Calculated properties

| Compound | System | Functional | Remark | Minimum stable charge state [e] |
|---|---|---|---|---|
| zincblende GeSi | gold substitutional on germanium | DD-RSH-CAM | a charge may not be stable | -2 |